Calculated properties

With r²SCAN, we obtain for manganese interstitial in hydrogenated silicon nitride glass (SiN:H), 20 at.% hydrogen (q = +1, EF = Eg/2 above the VBM, average of the lowest-energy sites of all cells) (remark: not checked against measurements; the glass is a bond-switching model; charge or spin leaves the guest in some cells; the guest binds to a flaw of the glass in some cells) a solution energy referenced to bulk Mn of 1.34 eV and a solution energy relative to a free Mn atom of -1.88 eV.
Calculations on Bi(Ti) in titanium disilicide (space group Cmcm, orthorhombic) (element-rich limits at μi = μi(pure element) or where a vacancy formation energy reaches zero, other compounds neglected) with r²SCAN (remark: not checked against measurements) yield a dissolution energy of Bi from bulk Bi (Ti-rich) of 7.36 eV and a dissolution energy of Bi from bulk Bi (Si-rich) of 5.95 eV.